When CaO in Pm-3m is calculated with r2SCAN0, the calculated band gap E_g is 5.58 eV. In experiments on CaO (Fm-3m), the band gap is 6.9 eV (direct, optical).